{"formula": "delafossite AgScO2", "sg": "R-3m", "xc": "Meep, on r2SCAN with the gap of HSE06", "wire-grid polarizer extinction ratio at 193 nm [dB]": 34.7, "WGP transmission T (λ = 193 nm) [%]": 29}